{"compound": "SiH3 adsorbed on Rh(111) precovered with 1.9 acac per nm²", "system": "1.57 nm² cell, acac: acetylacetonate", "method": "rev-vdW-DF2", "remark": "an adsorbed state may be short-lived", "Bader charge on the adsorbate (net) [e]": 0.73, "adsorbate-induced work function change [eV]": 0.03, "top harmonic vibrational frequency of the adsorbed species [1/cm]": 2120}
{"compound": "MgRh6As4", "space_group": "P-6m2", "system": "r2SCAN structure", "method": "LAK", "product of bulk resistivity and electron mean free path for current along a, with constant mean free path [×10⁻¹⁶ Ω m²]": 23.2, "ρλ along the c axis at constant λ [×10⁻¹⁶ Ω m²]": 21.7, "resistivity scaling figure of merit ρλ (constant-λ approximation, from orientation-averaged σ) [×10⁻¹⁶ Ω m²]": 22.7}
{"compound": "gas-phase dissociative electron attachment e⁻ + Sn(CH2SiMe3)Cl3 → SnCl3⁻ + CH2SiMe3", "method": "ωB97M-V//ωB97X-D3(BJ)", "remark": "not checked against measurements", "0 K thermochemical threshold energy [eV]": -1.06}
{"compound": "gas-phase reaction Hf(CH3)2Cp2 + cyclo[CH2SiH2CH2SiH2] → Hf(CH2SiH2CH2SiH2(cyclo[CHCHCHCHCH]))(CH3)2Cp", "system": "second reactant: a molecular model of a carbosilane ring of two Si; surface modeled: a low-k organosilicate", "method": "ωB97M-V//ωB97X-D3(BJ)", "remark": "another of the model's groups binds in the highest saddle, which may lie too low", "Eckart-barrier tunneling enhancement factor at the highest saddle point at 100 °C": 1, "Eckart-barrier tunneling enhancement factor at the highest saddle point at 200 °C": 1, "Eckart-barrier tunneling enhancement factor at the highest saddle point at 300 °C": 1, "Eckart-barrier tunneling enhancement factor at the highest saddle point at 400 °C": 1}
{"compound": "In-Ga-O in the amorphous phase (In:Ga at. ratio 2:1)", "system": "O atom (bonded to 3 In and 1 Ga; 3.30 Å from the defect) at interstitial H (charge -1; as a hydroxyl; nearest metals Ga at 2.4 Å, In at 2.4 Å, Ga at 2.4 Å, In at 2.7 Å and Ga at 2.7 Å)", "method": "LAK on r2SCAN geometries", "remark": "such values missed their lab check; a learned potential made the glass; the structure isn't a minimum in HSE06; metals trap two of the electrons, and in HSE06 such forms are almost never as stable as charge +1", "¹⁷O C_Q [MHz]": 3.18}
{"compound": "vapor-phase oxidative addition (OA) step Ni(PF3)3 + HI → NiHI(PF3)3", "method": "PBE0-D3(BJ)//ωB97X-D3(BJ)", "remark": "the same calculation in ωB97M-V missed its lab check on activation energies", "enthalpy of the singlet transition state for step 2 of 2 relative to the separated reactants at 298 K [kJ/mol]": -68.7}
{"compound": "copper", "space_group": "Fm-3m", "system": "close-packed step with a triangular microfacet (type B) between (111) terraces, no reconstruction, monolayer-high, from the (553) vicinal surface with 9.5 Å wide terraces", "method": "LDA on rescaled PBEsol geometries", "remark": "the same calculation in r2SCAN+rVV10 missed its lab check", "step energy per repeat unit along the edge [meV]": 325, "step formation energy β per unit length [meV/Å]": 130.3}
{"compound": "gaseous WH2Cl2⁻", "system": "quartet, anion of: dichlorodihydridotungsten", "method": "ωB97X-D3(BJ)", "energy of zero-point vibrations [eV]": 0.336, "highest harmonic frequency [1/cm]": 1936}
{"compound": "the gas-phase protolysis MoO2Cl2 + HN(CH3)2 → MoO2(N(CH3)2)Cl + HCl", "method": "ωB97X-D3(BJ)", "r(Mo–Cl) of the reacting bond in the first reactant [Å]": 2.24, "MBO(Mo–Cl) for the reacting bond in the first reactant": 1.00, "Hirshfeld charge q_Mo in reactant 1 [e]": 0.89, "r(H-N) for the reacting bond of reactant 2 [Å]": 1.01, "H–N Mayer bond order in the second reactant (reacting bond)": 0.98}
{"compound": "bare NiAl(110)", "system": "N atom (bonded to 2 H and N) of intact adsorbed N2H4, coverage 1.08 per nm²", "method": "r2SCAN+rVV10", "N-H bond distance [Å]": 1.02, "N–N bond length [Å]": 1.47, "height above the topmost non-hydrogen atom of the adsorbate-free surface [Å]": 3.0}
{"compound": "gas-phase dissociative electron attachment e⁻ + ReO3(OMe) → ReO3 + OCH3⁻", "method": "r2SCAN-D4//ωB97X-D3(BJ)", "remark": "not checked against measurements", "0 K thermochemical threshold energy [eV]": 2.84}
{"compound": "free-standing (112) slab of tetragonal (P42/nmc) Hf0.5Zr0.5O2 with 8 cation layers", "system": "indexed on a 3.6 × 3.6 × 5.2 Å cell, Hf and Zr in alternate planes, with 1 × (3 O replaced by 2 N) on each face per 37 Å² cell", "method": "r2SCAN+rVV10", "remark": "not checked against measurements; it may have no barrier to the lower form; only metastable", "cation interlayer relaxation Δd_7,8 vs. bulk (counted from the higher-E_vac surface) [%]": -21.4}
{"compound": "ZrO2", "space_group": "Pca21", "system": "Ru on Zr's site", "method": "DD-RSH-CAM", "remark": "not converged with the cell's size; less sure for a partly filled d or f shell; the carriers may be the host's own; a charge may not be stable", "(3+/4+) level relative to the valence band maximum [eV]": 0.31, "(3+/4+) level's depth below the conduction band minimum [eV]": 6.16}
{"compound": "cubic indium phosphide", "space_group": "F-43m", "system": "v_P defect, net magnetization 1 μB (q = 0), 0 μB (q = -1)", "method": "DD-r2SCAN", "remark": "one charge is never the lowest (negative U); such values missed their lab check", "relaxation energy in charge state 0, from the equilibrium geometry of charge state -1 [eV]": 0.36, "dimensionless Huang–Rhys coupling constant S for the defect relaxing in charge state 0 from its charge -1 geometry": 39, "ħΩ (charge 0, 0/-1 configuration coordinate) [meV]": 9, "relaxation energy in charge state -1, from the equilibrium geometry of charge state 0 [eV]": 0.44, "dimensionless Huang–Rhys coupling constant S for the defect relaxing in charge state -1 from its charge 0 geometry": 36, "ħΩ (charge -1, 0/-1 configuration coordinate) [meV]": 12}
{"compound": "zero-bias junction of w-Zn0.67Mg0.33O(0001) with N-terminated TiN(111) on both sides", "system": "8 cation layers thick, ordered alloy with minority cations in zigzag chains, rock-salt TiN strained to match the film, abrupt interfaces, single domain", "method": "LDA on r2SCAN+rVV10 geometries", "remark": "the same calculation in r2SCAN+rVV10 missed its lab check; the electrode is strained by up to 6.1%; an electrode reconstructed; a band edge is near the Fermi level in r2SCAN+rVV10, so carriers may spill into the film; includes any change in the interface's bonding", "Φn(P away from electrode) − Φn(P toward electrode) [eV]": -0.67}
{"compound": "low-density amorphous InGaZnO4 (5.53 g/cm³)", "system": "O atom (bonded to 3 In; 2.79 Å from the defect) at interstitial H (charge -1; as H on metal; nearest metals Zn at 1.6 Å, Ga at 2.0 Å, Zn at 3.0 Å, Zn at 3.1 Å and In at 3.2 Å)", "method": "LAK on r2SCAN geometries", "remark": "such values missed their lab check; a learned potential made the glass; usually not the lowest form at this charge", "¹⁷O C_Q [MHz]": 3.11}
{"compound": "amorphous In-Zn oxide (In:Zn = 1:1)", "system": "O atom (neighbours Zn at 1.93 Å (which has 4 O), Zn at 1.96 Å (2 O), Zn at 1.97 Å (5 O), In at 2.12 Å (5 O); 3.06 Å from the defect) at an O vacancy (charge 0; the missing O was bonded to 1 In and 3 Zn; nearest metals Zn at 1.4 Å, Zn at 1.8 Å, Zn at 1.9 Å, In at 2.3 Å and Zn at 3.0 Å)", "method": "LAK ΔSCF on r2SCAN geometries", "remark": "not checked against measurements; a learned potential made the glass", "O 1s core-level shift (CLS) from the mean O binding energy in the pristine film [eV]": 0.17}
{"compound": "P21/c monoclinic phase of ZrO2 with Ga dopants at 12.5% of cation sites and charge-neutralizing O vacancies at 3.12% of sites", "system": "film constrained in plane to the (001) net of the polar phase, biaxially strained by -2%, own lowest-energy orientation, alloy modeled by one Zr28Ga4O62 SQS", "method": "PBEsol", "remark": "not checked against measurements", "tr(ε^S)/3 (static, relative)": 19.8, "zero-frequency out-of-plane permittivity, strain-clamped, with the long axis along the film normal and an in-plane twofold axis": 17.4, "direction-averaged optical permittivity": 5.23, "lowest principal clamped static permittivity ε^S": 17.1, "median principal value of the static relative permittivity tensor, constant strain": 20.5, "highest principal static relative permittivity at constant strain": 21.8}
{"compound": "gas-phase dissociative ionization e⁻ + MoMe(CO)3 → MoMe(CO)2 + CO⁺ + 2 e⁻", "method": "r2SCAN-D4//ωB97X-D3(BJ)", "remark": "not checked against measurements", "0 K thermochemical threshold energy [eV]": 15.80}
{"compound": "IF5 adsorbed on α-cristobalite SiO2(101) with 4.9 single silanols per nm²", "system": "coverage 0.61 per nm², intact", "method": "ωB97M-V//r2SCAN+rVV10", "remark": "the same calculation in r2SCAN+rVV10 missed its lab check", "adsorption energy, defined as E(adsorbate/surface) − E(surface) − E(free adsorbate) [eV]": -0.69}
{"compound": "Ru(CH2CHCHCH2)* → Ru(CH2CHCHCH)* + H* on Ru(10-15)", "method": "r2SCAN+rVV10//rev-vdW-DF2", "remark": "the same calculation in rev-vdW-DF2 missed its lab check", "transition-state energy relative to the adsorbed reactant [eV]": 0.58}
{"compound": "Al3Sc deposition on Al3Sc(111) (Al/Sc termination) by two-step thermal ALD with ScBr3 dosed before AlH3(N(CH3)3)", "system": "doses: 10 Pa for 2 s then 100 Pa for 10 s, with 5 s purges", "method": "a mean-field microkinetic model on rev-vdW-DF2 (worse than guessing on published processes)", "remark": "this model missed its lab check; saturation is unsure, as dense layers rebuild the surface; the cycles deposit an excess of the co-reactant's metal, off the film's composition, with solid AlN favoured; the co-reactant alone keeps depositing its own metal", "net Al atom uptake per ALD cycle at 400 °C [atoms/nm²]": 4600, "net Sc atom uptake per ALD cycle at 400 °C [atoms/nm²]": 1.4}
{"compound": "I on Se's site in free-standing monolayer InSe", "method": "rev-vdW-DF2", "remark": "depends on the cell's size; its spin or shape changed in this method; not checked against measurements", "formation energy in the 0 charge state from solid I and solid Se [eV]": 1.06}
{"compound": "pristine NiSi(010) in the Pnma setting with b as the smallest lattice parameter", "system": "Cl atom (in Cl4W; bonded to W; one of 2 alike) of reacted WCl6 (split into Cl4W (on Ni and Si) and 2 × Cl (on Si)), adsorbed at a surface density of 0.89 × 10¹⁴ per cm²", "method": "RPBE ΔSCF on r2SCAN+rVV10 geometries", "remark": "not checked against measurements; the thin slab distorts; the surface is metastable, as it has a lower form; other products may be lower", "Cl 2p3/2 binding energy shift relative to Cl bonded to W in gas-phase WCl6 (work function of the adsorbate-free surface added) [eV]": -2.99}